Relaxed structures from a DFT study of randomly placed Br atoms on W sites in W (Im-3m); 3.0 per 100 lattice sites

They can include metastable forms, forms that only their symmetry keeps from distorting, and reference structures, such as a clean host or a free molecule. Many lattices were held, and may come from another functional. Learned potentials proposed many of the starting structures, and made any amorphous part.

A periodic cell (6 Br and 194 W atoms), relaxed in PBEsol with the lattice free:
200
Lattice="-3.1426 -6.2945 -12.5828 3.1437 -12.5884 6.291 -14.1682 -1.5752 4.726" pbc="T T T"
W -4.707 -7.872 -11.008
W -6.275 -9.442 -9.44
W -3.149 -9.436 -9.429
W -6.282 -6.286 -9.43
W -3.139 -6.292 -9.444
W -1.579 -14.163 -7.863
W -7.857 -11.012 -7.897
W -4.721 -11.018 -7.862
W -1.568 -11.015 -7.863
W -14.162 -7.877 -7.862
W -7.851 -7.861 -7.863
W -4.719 -7.87 -7.862
W -1.577 -7.861 -7.858
W -4.715 -4.72 -7.863
W -10.993 -7.878 -7.799
W -0.012 -18.867 -6.289
W -6.288 -15.728 -6.29
W -3.151 -15.737 -6.291
W -12.604 -12.593 -6.288
W -9.453 -12.593 -6.301
W -6.279 -12.599 -6.293
W -3.131 -12.591 -6.293
W -15.736 -9.444 -6.287
W -9.45 -9.434 -6.29
W -6.282 -9.428 -6.298
W -3.138 -9.439 -6.294
W -12.594 -6.336 -6.29
W -9.454 -6.293 -6.297
W -6.292 -6.285 -6.29
W -3.148 -6.292 -6.291
W -12.594 -9.431 -6.232
W -7.861 -17.262 -4.744
W -4.717 -17.308 -4.718
W -1.57 -17.309 -4.72
W -14.162 -14.169 -4.703
W -11.021 -14.155 -4.728
W -7.862 -14.193 -4.717
W -4.719 -14.158 -4.724
W -1.572 -14.162 -4.718
W -14.17 -11.015 -4.707
W -11.055 -11.025 -4.706
Br -7.89 -11 -4.687
W -4.675 -11.011 -4.726
W -1.57 -11.01 -4.721
W -14.172 -7.871 -4.705
W -11.003 -7.872 -4.698
W -4.715 -7.863 -4.726
W -1.566 -7.861 -4.713
W -7.862 -7.819 -4.718
W -7.854 -4.719 -4.716
W -4.716 -4.719 -4.716
W -1.572 -4.72 -4.727
W -9.449 -15.732 -3.178
W -3.147 -15.73 -3.15
W -3.138 -12.591 -3.151
W -0.002 -9.449 -3.156
W -15.74 -6.289 -3.152
W -9.446 -6.281 -3.15
W -3.16 -6.3 -3.15
W -6.289 -3.157 -3.15
W -9.455 -18.818 -3.138
W -6.275 -18.848 -3.136
W -12.591 -15.732 -3.147
W -6.286 -15.728 -3.137
W -0.006 -15.736 -3.148
W -12.595 -12.596 -3.129
W -9.452 -12.599 -3.131
W -6.293 -12.602 -3.136
W -0.009 -12.583 -3.147
W -12.598 -9.447 -3.138
W -9.446 -9.43 -3.13
W -6.282 -9.431 -3.149
W -3.134 -9.435 -3.149
W -12.592 -6.296 -3.145
W -6.295 -6.285 -3.134
W -3.158 -3.142 -3.15
W -14.172 -17.311 -1.577
W -11.031 -17.309 -1.578
W -7.855 -17.303 -1.579
W -4.712 -17.305 -1.577
W -14.168 -14.161 -1.57
W -11.018 -14.152 -1.582
W -4.713 -14.156 -1.578
W -1.578 -14.159 -1.571
W -7.854 -14.148 -1.574
W -14.165 -11.015 -1.568
W -11.021 -11.004 -1.572
W -4.721 -11.014 -1.623
W -1.57 -11.016 -1.571
W -14.164 -7.869 -1.581
W -11.008 -7.866 -1.58
W -7.864 -7.872 -1.565
W -4.722 -7.871 -1.58
W -1.577 -7.871 -1.571
W -14.167 -4.721 -1.568
W -11.003 -4.713 -1.56
W -7.869 -4.723 -1.576
W -4.731 -4.708 -1.564
W -1.632 -4.726 -1.58
W -1.576 -1.574 -1.577
W -7.858 -11.01 -1.527
W -12.586 -18.892 -0.001
W -12.638 -15.745 0.007
Br -9.455 -15.721 0.016
W -6.261 -15.745 -0.003
W -3.138 -15.74 -0.002
W 0.004 -15.734 0
W -12.588 -12.592 0.003
W -9.451 -12.551 0.008
W -6.299 -12.6 0.006
W -3.139 -12.592 -0.012
W 0.006 -12.59 -0.007
W -12.592 -9.44 0.003
W -9.457 -9.436 0.009
W -6.304 -9.428 0.002
W -3.139 -9.428 -0.013
W 0.001 -9.442 -0.003
W -12.592 -6.298 -0.035
W -9.444 -6.312 -0.005
W -6.301 -6.292 0.003
W -3.154 -6.289 0.003
W -0.011 -6.306 0.007
W -9.453 -3.154 -0.042
W -6.277 -3.154 -0.017
W -3.136 -3.145 0
W -0.006 -3.145 0.007
Br -4.709 -11.031 1.52
W -7.848 -4.768 1.544
W -4.664 -1.568 1.544
W -11.025 -17.325 1.582
W -7.863 -17.318 1.588
W -11.033 -14.157 1.585
W -7.862 -14.156 1.585
W -4.715 -14.2 1.578
W -1.574 -14.157 1.567
W 1.568 -14.164 1.576
W -11.02 -11.019 1.575
W -7.911 -11.009 1.593
W -1.531 -11.006 1.581
W 1.571 -11.018 1.567
W -14.179 -7.875 1.57
W -11.019 -7.887 1.557
W -7.852 -7.89 1.575
W -1.574 -7.865 1.573
W -4.716 -7.828 1.576
W -14.185 -4.722 1.562
W -11.026 -4.727 1.552
W -4.711 -4.721 1.569
W -1.571 -4.72 1.568
Br -7.884 -1.579 1.877
W -6.302 -15.743 3.144
W -12.591 -12.595 3.144
W -6.312 -12.601 3.14
W -3.143 -12.601 3.148
W -0.002 -12.593 3.15
W -12.597 -9.497 3.148
W -9.462 -9.442 3.149
W 0.011 -9.437 3.143
W -9.393 -6.376 3.134
W -6.293 -6.288 3.146
W -3.139 -6.285 3.141
W -12.665 -3.081 3.138
W -6.225 -3.141 3.145
W -12.596 -15.738 3.154
W -9.443 -15.736 3.192
W -9.453 -12.599 3.158
W -6.302 -9.44 3.167
W -3.138 -9.43 3.164
Br -12.675 -6.319 3.175
W -0.007 -6.295 3.154
Br -9.628 -3.415 3.237
W -11.021 -14.162 4.729
W -7.862 -14.151 4.716
W -4.716 -14.154 4.703
W -1.584 -14.153 4.712
W -11.018 -11.026 4.72
W -7.863 -11.019 4.727
W -1.586 -11.02 4.728
W 1.567 -11.007 4.713
W -11.013 -7.881 4.737
W -7.848 -7.885 4.727
W -4.721 -7.857 4.718
W -1.584 -7.87 4.715
W -7.867 -4.727 4.729
W -4.72 -11.017 4.757
W -11.037 -4.728 4.751
W -9.463 -15.739 6.294
W -9.451 -12.588 6.306
W -6.31 -12.571 6.285
W -3.143 -12.585 6.308
W 0.013 -12.582 6.283
W -12.593 -9.444 6.296
W -9.452 -9.445 6.287
W -6.31 -9.428 6.296
W -12.608 -6.307 6.355
W -7.923 -14.139 7.835
W -11.046 -14.147 7.854
W -11.017 -11.012 7.867
W -7.875 -11.004 7.857
W -9.449 -12.577 9.452

A periodic cell (6 Br and 194 W atoms), relaxed in PBEsol with the lattice free:
200
Lattice="-0.0012 -6.2889 -12.5804 -12.5931 -6.2923 3.1456 -6.2967 12.5836 -6.2937" pbc="T T T"
W -7.88 4.712 -17.312
W -15.742 0.009 -15.726
W -12.6 3.146 -15.73
W -6.295 3.108 -15.736
W -9.444 3.153 -15.728
Br -6.296 6.307 -15.676
W -17.299 -1.584 -14.171
W -14.154 -1.58 -14.164
W -11.033 -1.569 -14.163
Br -4.768 -1.589 -14.214
W -17.309 1.583 -14.166
W -14.158 1.579 -14.161
W -11.018 1.574 -14.161
W -7.873 1.568 -14.152
W -11.034 4.72 -14.152
W -7.882 4.719 -14.152
W -7.916 -1.559 -14.145
W -4.714 1.614 -14.147
W -15.729 -6.278 -12.574
W -12.579 -6.289 -12.577
W -3.149 -6.295 -12.576
W -6.302 -3.153 -12.568
W -3.129 -3.159 -12.569
W -15.745 -3.13 -12.576
W -12.587 -3.144 -12.567
W -9.455 -3.144 -12.627
W -15.692 -0.003 -12.592
W -12.595 -0.002 -12.58
W -9.462 0.01 -12.585
W -6.31 0.005 -12.571
W -3.144 0.019 -12.567
W -15.746 3.141 -12.582
W -12.59 3.148 -12.583
W -9.447 3.162 -12.608
W -6.3 3.16 -12.596
W -9.446 6.295 -12.586
W -6.295 9.434 -12.586
W -6.297 6.295 -12.529
W -7.874 1.594 -11.069
W -14.127 -7.861 -10.996
W -11.025 -7.875 -11.014
W -7.867 -7.869 -11.013
W -4.734 -7.865 -11.005
W -14.178 -4.722 -11.01
W -11.029 -4.733 -11.021
W -7.865 -4.716 -11.016
W -4.726 -4.711 -11.014
W -1.595 -4.698 -11.022
W -17.307 -1.573 -10.995
W -14.165 -1.57 -11.014
W -11.021 -1.559 -11.009
W -4.717 -1.562 -10.976
W -1.584 -1.562 -11.015
W -7.866 -1.549 -11.012
W -17.313 1.581 -11.009
W -14.162 1.575 -11.008
W -11.024 1.579 -11.023
W -4.734 1.581 -11.006
W -14.168 4.719 -11.016
W -11.013 4.717 -11.006
W -7.868 4.718 -11.009
W -4.723 4.716 -10.988
W -7.879 7.871 -11.006
Br -9.469 -3.159 -9.522
W -15.743 0.002 -9.451
W -15.754 3.146 -9.455
W -9.472 3.154 -9.508
W -12.585 -9.442 -9.43
W -9.449 -9.447 -9.432
W -12.584 -6.283 -9.438
W -9.446 -6.348 -9.427
W -6.299 -6.285 -9.438
W -3.194 -6.288 -9.444
W -15.745 -3.129 -9.436
W -12.649 -3.137 -9.43
W -6.258 -3.15 -9.429
W -3.147 -3.145 -9.427
W -12.582 0.006 -9.438
W -6.311 0.01 -9.411
W -3.141 0.002 -9.428
W -9.444 0.051 -9.429
W -12.612 3.155 -9.447
W -6.287 3.15 -9.448
W -12.592 6.291 -9.44
W -9.448 6.307 -9.439
W -6.309 6.293 -9.438
W -6.307 9.443 -9.445
W -11.021 -7.862 -7.861
W -7.874 -7.875 -7.859
W -14.184 -4.729 -7.864
W -11.034 -4.725 -7.856
W -7.857 -4.731 -7.852
W -4.723 -4.721 -7.855
W -1.585 -4.707 -7.857
W -7.893 -1.655 -7.862
W -14.184 -1.568 -7.864
W -11.041 -1.565 -7.855
W -4.722 -1.568 -7.858
W -1.578 -1.565 -7.859
W -17.31 1.578 -7.858
W -14.186 1.568 -7.909
W -11.086 1.582 -7.874
W -4.66 1.584 -7.859
W -17.312 4.714 -7.863
W -14.175 4.722 -7.87
W -11.041 4.724 -7.867
W -4.714 4.727 -7.871
W -7.863 4.789 -7.882
W -11.025 7.873 -7.874
W -7.863 7.888 -7.869
W -4.771 7.878 -7.87
Br -7.751 1.429 -7.841
W -12.597 -9.384 -6.295
W -12.593 -6.287 -6.3
W -9.449 -6.293 -6.29
W -6.309 -6.285 -6.294
W -15.734 -3.152 -6.302
W -12.587 -3.156 -6.295
W -6.29 -3.154 -6.286
W -3.144 -3.145 -6.294
W -9.444 -0.071 -6.287
W -15.752 -0.01 -6.299
W -12.585 -0.019 -6.304
W -6.293 -0.024 -6.285
W -3.144 -0.004 -6.281
W -12.651 3.132 -6.298
W -6.227 3.149 -6.279
W -3.132 3.145 -6.288
W -15.751 3.163 -6.309
Br -9.485 3.312 -6.289
W -15.741 6.301 -6.297
W -12.587 6.294 -6.3
W -6.303 6.304 -6.296
W -9.439 6.371 -6.295
W -6.3 9.447 -6.287
W -9.438 9.453 -6.292
W -9.451 -3.17 -6.249
W -4.718 4.722 -4.771
W -11.016 -7.853 -4.714
W -14.162 -4.718 -4.716
W -11.022 -4.72 -4.707
W -7.87 -4.724 -4.706
W -4.721 -4.722 -4.72
W -14.159 -1.624 -4.73
W -11.021 -1.57 -4.715
W -7.867 -1.583 -4.711
W -4.723 -1.576 -4.716
W -1.57 -1.57 -4.718
W -10.961 1.576 -4.732
W -4.711 1.579 -4.709
W -1.576 1.576 -4.711
W -17.306 4.717 -4.731
W -11.013 4.702 -4.733
W -7.858 4.73 -4.701
W -14.169 4.758 -4.721
W -14.167 7.862 -4.721
W -11.018 7.875 -4.718
W -7.866 7.868 -4.713
W -4.714 7.85 -4.724
Br -14.165 1.5 -4.648
W -7.86 1.567 -4.644
W -12.594 -6.29 -3.151
W -12.587 6.298 -3.151
W -9.453 6.292 -3.156
W -6.306 6.3 -3.152
W -9.441 -6.298 -3.141
W -12.593 -3.15 -3.136
W -9.447 -3.148 -3.144
W -6.299 -3.144 -3.145
W -3.15 -3.139 -3.15
W -15.75 -0.005 -3.148
W -12.579 -0.001 -3.15
W -9.443 -0.006 -3.135
W -6.303 -0.003 -3.149
W -3.151 -0.004 -3.148
W -9.437 3.136 -3.096
W -6.302 3.142 -3.134
W -3.138 3.139 -3.147
W -15.756 3.159 -3.131
W -12.579 3.152 -3.149
W -11.023 -4.719 -1.573
W -7.869 -4.715 -1.573
W -14.173 -1.568 -1.573
W -11.016 -1.571 -1.58
W -7.875 -1.574 -1.575
W -4.716 -1.578 -1.569
W -1.572 -1.57 -1.581
W -4.719 1.526 -1.562
W -11.033 1.564 -1.579
W -7.858 1.565 -1.564
W -1.577 1.578 -1.582
W -14.17 1.578 -1.518
W -12.592 -6.291 0.002
W -12.587 -3.142 -0.005
W -9.444 -3.149 0.004
W -6.293 -3.143 -0.002
W -9.444 0 0
W -6.303 -0.007 0.001
W -11.016 -4.717 1.564
W -12.594 -6.291 3.108

A periodic cell (6 Br and 194 W atoms), relaxed in PBEsol with the lattice free:
200
Lattice="-0.0032 12.5847 6.2934 0.0015 6.2893 -12.5806 -15.7325 0.0023 0.003" pbc="T T T"
W -12.596 6.299 -12.57
W -9.43 6.295 -12.572
W -14.16 7.866 -11.011
W -11.013 7.862 -11.006
W -7.867 7.864 -11.012
W -4.726 7.871 -11.002
W -1.564 7.867 -11.003
W -15.73 6.294 -9.433
W -12.578 6.29 -9.425
W -9.443 6.295 -9.432
W -6.295 6.294 -9.427
W -3.148 6.333 -9.43
W -15.726 9.434 -9.426
W -12.589 9.435 -9.432
W -9.439 9.436 -9.428
W -6.292 9.438 -9.434
W -3.148 9.43 -9.424
W -15.719 12.581 -9.421
W -12.58 12.572 -9.425
W -9.437 12.574 -9.429
W -3.153 12.575 -9.427
W -14.156 4.72 -7.858
W -11.019 4.727 -7.872
W -7.87 4.728 -7.865
W -4.714 4.743 -7.862
W -1.558 4.727 -7.865
W -14.156 7.865 -7.859
W -11.016 7.872 -7.863
W -7.862 7.87 -7.864
W -4.724 7.877 -7.854
W -1.568 7.871 -7.861
W -14.161 11.016 -7.865
W -11.014 11.006 -7.856
W -7.865 11.009 -7.869
W -4.712 11.011 -7.876
W -1.575 11.015 -7.861
W -14.158 14.166 -7.859
W -11.011 14.152 -7.854
W -7.874 14.164 -7.861
W -4.722 14.152 -7.872
W -1.57 14.157 -7.82
W -6.224 3.148 -6.287
W -12.612 3.162 -6.287
W -12.59 6.29 -6.285
W -9.442 6.332 -6.28
W -6.287 6.277 -6.292
W -3.141 6.292 -6.292
W -0.009 6.28 -6.295
W -12.586 9.44 -6.285
W -9.432 9.444 -6.28
W -6.292 9.432 -6.285
W -3.149 9.446 -6.285
W -0.001 9.431 -6.292
W -15.727 12.582 -6.275
W -12.591 12.584 -6.288
W -9.436 12.578 -6.286
W -6.284 12.576 -6.319
W -3.152 12.58 -6.273
W -15.732 15.74 -6.276
W -12.592 15.727 -6.28
W -9.436 15.723 -6.278
W -6.291 15.73 -6.289
W -3.154 15.725 -6.325
W -14.165 4.727 -4.714
W -11.033 4.737 -4.693
W -7.865 4.728 -4.717
W -4.717 4.729 -4.715
W -1.563 4.728 -4.72
W -14.159 7.862 -4.712
W -11.016 7.879 -4.713
W -7.865 7.863 -4.71
W -4.72 7.856 -4.727
W -1.571 7.875 -4.722
W -14.16 11.011 -4.714
W -11.025 11.007 -4.719
W -7.877 11 -4.723
W -4.708 10.985 -4.737
W -1.555 10.999 -4.723
W -1.552 14.147 -4.726
W -14.149 14.155 -4.712
W -11.028 14.155 -4.725
W -7.872 14.153 -4.721
W -4.722 14.159 -4.724
W -14.152 17.308 -4.715
W -11.02 17.307 -4.722
W -7.875 17.319 -4.728
W -4.729 17.325 -4.731
W -1.564 17.314 -4.723
W -6.35 3.139 -3.157
W -15.729 6.288 -3.156
W -6.296 6.281 -3.155
W -3.146 6.332 -3.157
W -9.436 9.436 -3.15
W -3.154 9.438 -3.156
W -9.496 12.572 -3.153
W -9.45 15.734 -3.202
Br -3.147 15.698 -3.238
W -15.697 3.146 -3.146
W -12.59 3.151 -3.141
W -9.445 3.164 -3.105
Br -3.19 3.189 -3.058
W -12.579 6.29 -3.144
W -9.446 6.292 -3.143
W -15.723 9.438 -3.148
W -12.596 9.43 -3.146
W -6.29 9.398 -3.145
W -3.107 12.523 -3.141
W -15.732 12.581 -3.13
W -12.589 12.587 -3.145
Br -6.375 12.681 -3.06
W -15.689 15.734 -3.138
W -12.586 15.733 -3.138
W -6.332 15.8 -3.145
W -14.149 1.577 -1.575
W -11.018 1.575 -1.571
W -7.877 1.569 -1.571
W -4.735 1.567 -1.564
W -1.562 1.569 -1.562
W -14.157 4.728 -1.566
W -11.021 4.724 -1.557
W -7.869 4.727 -1.562
W -4.729 4.731 -1.563
W -1.564 4.733 -1.559
W -14.159 7.87 -1.556
W -11.01 7.865 -1.569
W -7.879 7.864 -1.566
W -4.725 7.861 -1.567
W -1.571 7.878 -1.613
W -14.162 11.008 -1.561
W -11.028 10.989 -1.604
W -7.869 11.007 -1.567
W -4.706 10.988 -1.551
W -1.564 10.997 -1.566
W -14.153 14.148 -1.565
W -7.881 14.143 -1.561
W -4.727 14.146 -1.572
W -11.016 14.15 -1.572
W -1.556 14.152 -1.572
Br -9.333 15.65 -0.086
W -6.29 0.006 0
W -15.728 3.138 0
W -9.442 3.145 0.006
W -6.289 3.148 0.002
W -12.586 3.151 0.008
W -15.726 6.287 -0.004
W -12.588 6.283 -0.001
W -9.436 6.285 0.006
W -6.301 6.292 -0.003
W -3.156 6.286 -0.01
W -12.585 9.429 -0.004
W -9.424 9.427 -0.012
W -6.294 9.443 -0.002
W -3.163 9.449 -0.013
W -0.004 9.447 -0.012
W -9.445 12.518 0.011
W -12.607 12.594 -0.001
W -3.151 12.594 -0.005
W -0.015 12.602 0.002
W -3.14 15.725 -0.004
W -0.002 15.728 0.002
W -3.147 3.14 0.052
W -6.27 12.588 0.058
W -14.166 4.722 1.574
W -11.015 4.715 1.581
W -7.869 4.713 1.572
W -4.723 4.727 1.579
W -1.571 4.673 1.583
W -11.011 7.826 1.576
Br -1.549 7.8 1.565
W -14.112 7.876 1.584
W -7.868 7.868 1.579
W -4.76 7.87 1.576
W -14.212 11.01 1.577
W -7.836 10.998 1.591
W -4.721 11.001 1.584
W -1.579 11.046 1.571
Br -11.068 11.054 1.636
W -7.878 14.149 1.571
W -14.153 14.158 1.574
W -11.008 14.208 1.569
W -4.716 14.152 1.583
W -1.565 14.152 1.567
W -6.304 6.291 3.146
W -3.149 12.557 3.146
W -12.593 9.43 3.171
W -9.435 9.429 3.163
W -6.3 9.438 3.156
W -0.003 9.444 3.159
W -3.16 9.452 3.157
W -12.592 12.596 3.151
W -9.439 12.597 3.162
W -6.29 12.59 3.151
W -0.006 12.6 3.153
W -14.168 11.011 4.714
W -7.866 11.016 4.722
W -4.724 11.003 4.716
W -1.57 11.01 4.713
W -11.015 11.013 4.772
W -3.147 12.584 6.292
W -0.012 12.583 6.289
